Computed values

| Formula | Space group | System | Method | Remark | Highest optical phonon frequency at Γ [cm-1] |
|---|---|---|---|---|---|
| In3S4 (indium sulfide) | Cmmm, no. 65 | - | LDA | without LO-TO splitting | 288 |
| V6CrGe (vanadium chromium germanide) | Pm-3, no. 200 | - | MACE-MPA-0 (machine-learned potential) | without LO-TO splitting | 181 |
| In5Ga2ScN8 (indium gallium scandium nitride) | P3m1, no. 156 | - | MACE-MPA-0 (machine-learned potential) | without LO-TO splitting | 621 |
| KLiNb2O6 | Amm2 | - | SevenNet-l3i5 (machine-learned potential) | without LO-TO splitting | 822 |
| ZnSc2CSn | P4/mmm, no. 123 | - | MACE-MPA-0 (machine-learned potential) | without LO-TO splitting | 485 |
| C22H12N2O2S | P-1 | at 2 GPa | PET-OMat-S+D3(BJ) (machine-learned potential) | without LO-TO splitting | 3191 |
| BeSnGe2As4 | I-42m | - | PET-MAD-S 1.6 (machine-learned potential) | without LO-TO splitting | 468 |
| CrIr5 intermetallic | P-62m, no. 189 | - | PET-OMat-S (machine-learned potential) | without LO-TO splitting | 231 |
| InB4N2As3 | R3m, no. 160 | - | PET-OMat-S (machine-learned potential) | without LO-TO splitting | 974 |
| Ta3Ni intermetallic | Pm-3n, no. 223 | - | GGA-PBEsol | without LO-TO splitting | 273 |
| Ag4Sn intermetallic | C2/m, no. 12 | - | HSE06 | without LO-TO splitting | 134 |
| SrIrRu intermetallic | Imma, no. 74 | - | SevenNet-0 (machine-learned potential) | without LO-TO splitting | 145 |
| rock salt yttrium nitride | Fm-3m, no. 225 | (110) plane strained biaxially by -1.6% | MACE-MPA-0+D3(BJ) (machine-learned potential) | without LO-TO splitting | 271 |
| C5H5BrClN | Pca2_1, no. 29 | - | r2SCAN+D3(BJ) | without LO-TO splitting | 3232 |
| Ti3Nb2V2 intermetallic | C2/m, no. 12 | - | GGA-PBEsol | without LO-TO splitting | 249 |
| HfPtSi (hafnium platinum silicide) | P-62m, no. 189 | - | SevenNet-l3i5 (machine-learned potential) | without LO-TO splitting | 371 |